- CGe5Si2 in Pm, F_{i}^0, 32-atom simulation cell, with respect to the elemental phases: PBEsol formation energy -1.96 eV
- TeTi2 in I4/mmm, V_{Te}^0, in the titanium-rich limit, using a cell of 27 atoms: r2SCAN formation energy 2.34 eV
- B2 InY, Y_{In}^0, in the yttrium-rich limit, using a cell of 32 atoms: r2SCAN formation energy -0.01 eV
- BaP2Pt2 in I4/mmm, V_{Ba}^0, 25-atom simulation cell, with respect to the elemental phases: PET-OMAD-S (machine-learned potential) formation energy 3.92 eV
- Ge3La3Pd in Imm2, V_{La}^0 (next to 5 Ge and 2 Pd), 35-atom simulation cell, with respect to the elemental phases: r²SCAN+SOC (remark: doubtful: it includes the strain energy of another functional's geometry) formation energy 3.19 eV
- Al8CaMg3 in P3m1, V_{Al}^0 (site 4 of 4), 36-atom simulation cell, with respect to the elemental phases: PBEsol+D3(BJ) (remark: doubtful: it includes the strain energy of another functional's geometry) formation energy 0.87 eV
- CaIrNi in C2/m, V_{Ca}^0, 36-atom simulation cell, with respect to the elemental phases: r²SCAN+SOC (remark: doubtful: it includes the strain energy of another functional's geometry) formation energy 2.62 eV
- AuLaO3 in P21/m, V_{O}^0 (4-fold site), 30-atom simulation cell, with respect to the elemental phases: HSE06 formation energy 2.33 eV
- InLa3O3 in C2/m, V_{O}^0 (site 3 of 3), 28-atom simulation cell, with respect to the elemental phases: PBEsol (remark: doubtful: it relaxed to a cell whose proportions differ from the given one's by over 8%) formation energy 6.16 eV
- AsSU in I4/mmm, V_{S}^0, 30-atom simulation cell, with respect to the elemental phases: MACE-MPA-0 (machine-learned potential) formation energy 3.94 eV
- AsBi2Te in R-3m, V_{Bi}^0, 32-atom simulation cell, with respect to the elemental phases: PBEsol formation energy 0.28 eV
- Hf2S3Se5Zr2 in P1, Zr_{Hf}^0 (next to 6 Se), 24-atom simulation cell, with respect to the elemental phases: HSE06+D3(BJ) (remark: doubtful: it includes the strain energy of another functional's geometry) formation energy -0.03 eV